With LDA, we obtain for a neutral Se antisite on the Sn site (next to 1 S and 5 Se) in Sn₂Ge₂SSe₇ [Pm, No. 6] (24-atom cell, from the pure elements) (remark: doubtful: it includes the strain energy of another functional's geometry) a formation energy of 1.42 eV.
Calculations on a neutral Ta antisite on the Al site in Al₂WTa₅C₄ [P-3m1, No. 164] (48-atom cell, from the pure elements) with HSE (remark: doubtful: it includes the strain energy of another functional's geometry) yield a formation energy of 0.77 eV.
Calculations on a neutral B antisite on the Pt site (12-fold site) in Pt₃LaB [Pm, No. 6] (30-atom cell, from the pure elements) with r²SCAN+SOC (remark: doubtful: it includes the strain energy of another functional's geometry) yield a formation energy of 3.11 eV.
Calculations on a neutral vacancy on the Pd sublattice (next to 4 Co, 4 Fe and 4 Pd) in Pd₃Co₃Fe₂ [P-4m2, No. 115] (32-atom cell, from the pure elements) with MACE-MPA-0 (machine-learned potential) yield a formation energy of 1.67 eV.
Calculations on a neutral vacancy on the At sublattice in Ca₂SbAt [R-3m, No. 166] (28-atom cell, from the pure elements) with mBEEF (remark: doubtful: it includes the strain energy of another functional's geometry) yield a formation energy of 3.71 eV.
With HSE, we obtain for a neutral vacancy on the Mo sublattice (next to 6 Ge and 4 Si) in Mo₂WGe₃Si₃ [Cm, No. 8] (27-atom cell, from the pure elements) (remark: doubtful: it includes the strain energy of another functional's geometry) a formation energy of 3.32 eV.
Calculations on a neutral vacancy on the Mg sublattice in magnesium iron hydride [Fm-3m, No. 225] (36-atom cell, from the pure elements) with GGA-PBEsol yield a formation energy of 4.51 eV.
Calculations on a neutral vacancy on the Si sublattice (site 10 of 11) in GeSi₁₅ [Pmm2, No. 25] (32-atom cell, Ge-rich) with GGA-PBEsol yield a formation energy of 3.38 eV.
With PET-OMat-S (machine-learned potential), we obtain for a neutral vacancy on the Cu sublattice in CuH₃NCl [I2₁3, No. 199] (48-atom cell, from the pure elements) a formation energy of 1.03 eV.
With r²SCAN, we obtain for a neutral In vacancy in Pd9CuIn2 [P4/mmm] (24-atom cell, from the pure elements) a formation energy of 3.31 eV.
With LDA, we obtain for a neutral Te antisite on the As site (site 2 of 2) in BiLa₆As₃Te₂ [P-1, No. 2] (36-atom cell, from the pure elements) (remark: doubtful: it includes the strain energy of another functional's geometry) a formation energy of -0.20 eV.
With GGA-PBEsol, we obtain for a neutral interstitial H atom in PdTa₅ [P4/mmm, No. 123] (24-atom cell, from the pure elements) a formation energy of -0.36 eV.
Calculations on a neutral vacancy on the Zn sublattice in Zn₂Sc [P6/mmm, No. 191] (36-atom cell, Sc-rich) with vdW-DF2 (remark: doubtful: it includes the strain energy of another functional's geometry) yield a formation energy of 0.78 eV.
Calculations on a neutral Sn interstitial in Rh2ZnSn4 [R-3m] (28-atom cell, from the pure elements) with HSE (remark: doubtful: it includes the strain energy of another functional's geometry) yield a formation energy of 0.70 eV.
Calculations on a neutral P antisite on the Sb site (next to 4 In) in AlIn₃P₂Sb₂ [Amm2, No. 38] (32-atom cell, from the pure elements) with r²SCAN-L (remark: doubtful: it includes the strain energy of another functional's geometry) yield a formation energy of -0.66 eV.
Calculations on a neutral Te vacancy in ZrSnS2Te2 [P-3m1] (24-atom cell, from the pure elements) with rev-vdW-DF2 yield a formation energy of 0.04 eV.
With GGA-PBEsol, we obtain for a neutral vacancy on the C sublattice (next to 2 Mo, 3 Ti and 1 W) in Mo₂Ti₃WC₆ [C2/m, No. 12] (36-atom cell, from the pure elements) a formation energy of -0.17 eV.
With LDA, we obtain for the neutral Ga self-interstitial in GaBP₂ [Pmc2₁, No. 26] (32-atom cell, from the pure elements) (remark: doubtful: it includes the strain energy of another functional's geometry) a formation energy of 3.27 eV.
Calculations on a neutral vacancy on the Co sublattice (site 2 of 3) in PtCo₅Mn₆ [Immm, No. 71] (24-atom cell, from the pure elements) with GGA-PBEsol yield a formation energy of 1.86 eV.
Calculations on a neutral vacancy on the O sublattice (site 3 of 4) in TiHfGe₂O₈ [P2, No. 3] (24-atom cell, from the pure elements) with GGA-PBEsol yield a formation energy of 3.89 eV.
With optPBE-vdW, we obtain for a neutral Sr-on-Ti antisite in Sr4ScTi3O12 [Im-3m] (40-atom cell, from the pure elements) (remark: doubtful: it includes the strain energy of another functional's geometry) a formation energy of 10.80 eV.
Calculations on the neutral Yb self-interstitial in half-Heusler BiPdYb (24-atom cell, from the pure elements) with SevenNet-l3i5 (machine-learned potential) yield a formation energy of -1.03 eV.
With r²SCAN, we obtain for a neutral interstitial Li atom in Al₄N₂PAs [P3m1, No. 156] (32-atom cell, from the pure elements) a formation energy of 0.78 eV.
With GGA-PBEsol, we obtain for a neutral As antisite on the Al site (next to 1 As and 3 P) in Al₆GaP₄As₃ [Imm2, No. 44] (28-atom cell, from the pure elements) a formation energy of 2.46 eV.
Calculations on a neutral Mg antisite on the Cd site (site 1 of 3) in ZnCd₆MgS₈ [P-42m, No. 111] (32-atom cell, from the pure elements) with optB88-vdW (remark: doubtful: it includes the strain energy of another functional's geometry) yield a formation energy of -1.83 eV.
Calculations on a neutral interstitial H atom in Al₇P₃As₄ [P1, No. 1] (28-atom cell, from the pure elements) with SevenNet-0 (machine-learned potential) yield a formation energy of 0.94 eV.
With GGA-PBEsol, we obtain for a neutral vacancy on the Se sublattice (site 2 of 4) in a sheet of TiHf₃Se₈ (36-atom cell, from the pure elements) a formation energy of 1.98 eV.
Calculations on a neutral Y interstitial in Y3RhGa3Si2 [P31m] (27-atom cell, from the pure elements) with r²SCAN yield a formation energy of 5.66 eV.
Calculations on a neutral Sc vacancy in ScAu4 [C2/m] (30-atom cell, Sc-rich) with r²SCAN+rVV10 yield a formation energy of 3.90 eV.
Calculations on a neutral Co antisite on the Ir site (next to 2 Co and 10 Ir) in CoIr₈ [I4/mmm, No. 139] (27-atom cell, Ir-rich) with GGA-PBEsol yield a formation energy of 0.07 eV.
Calculations on a neutral As antisite on the Sb site (next to 4 Al) in Al₃InAsSb₃ [Pm, No. 6] (32-atom cell, from the pure elements) with SG4 yield a formation energy of -0.35 eV.
Calculations on a neutral vacancy on the La sublattice (next to 2 As and 4 Se) in La₂AsSe [P4/mmm, No. 123] (32-atom cell, from the pure elements) with HSE (remark: doubtful: it includes the strain energy of another functional's geometry) yield a formation energy of 3.04 eV.